Computed values

1. ScGe (001) (Cmcm)/Zn<sub>2</sub>PN<sub>3</sub> (100) (Cmc2<sub>1</sub>): r2SCAN+rVV10 shortest interatomic distance across the interface 2.10 Å, interface dipole -0.271 eV